Computed values

## YRuCu intermetallic in Imma
r²SCAN results
phonon-limited resistivity at 300 K along the best direction in r2SCAN: 15.76 μΩ cm

## lanthanum yttrium selenide (LaY₃Se₄) in P6₃/mmc
r²SCAN results
phonon-limited resistivity at 300 K along the best direction in r2SCAN: 47.04 μΩ cm

## Er5P4S in I4/m
r²SCAN results
phonon-limited resistivity at 300 K along the best direction in r2SCAN: 14.66 μΩ cm

## zirconium zinc oxide (Zr₄Zn₂O) in C2/m
r²SCAN results
phonon-limited resistivity at 300 K along the best direction in r2SCAN: 49.44 μΩ cm